When a substitutional Al impurity at the Ga site neighboring a substitutional Ca impurity at the Ga site (AlGa–CaGa) in wurtzite gallium nitride (charge 0, spin 1/2, about C1 symmetry, nucleus: Ga with 4 N at 1.92 to 1.98 Å, 1.98 Å from the atom with the most spin) is calculated with r2SCAN on HSE06 geometries, the nuclear quadrupole coupling constant (NQCC) of gallium-69 is 21.5 MHz and the spin density integrated over the atom's Voronoi cell is -0.006 electrons.
We ran r2SCAN on HSE06 geometries on a substitutional Hf impurity at the Ga site neighboring a substitutional Zn impurity at the Ga site (HfGa–ZnGa) in monoclinic gallium oxide (charge +1, spin 1/2, on the Ga site with 4 O at a mean 1.84 Å and the Ga site with 6 O at a mean 2.00 Å, about C1 symmetry, nucleus: Ga with 4 O at 1.81 to 1.90 Å, 1.9 Å from the atom with the most spin) and found that its nuclear quadrupole coupling constant (NQCC) of gallium-69 is 25.8 MHz and its spin density integrated over the atom's Voronoi cell is -0.005 electrons.
We ran HSE06 hybrid DFT on a substitutional Li impurity at the Zn site neighboring a substitutional Sn impurity at the Ga site (LiZn–SnGa) in InGaZnO4 (IGZO) (P2/m) (Ga and Zn ordered in rows, charge +1, spin 1/2, about C1 symmetry, nucleus: Ga with 5 O at 1.86 to 2.10 Å, 1.98 Å from the atom with the most spin) and found that its nuclear quadrupole coupling constant (NQCC) of gallium-69 is 24.1 MHz, its electric field gradient asymmetry parameter is 0.49, its spin density integrated over the atom's Voronoi cell is -0.010 electrons, its s-projected spin magnetization within the atom's PAW sphere is -0.004 electrons, its p-orbital spin population in the atom's PAW sphere is -0.009 electrons and its d contribution to the site's PAW-sphere spin magnetisation is -0.001 electrons.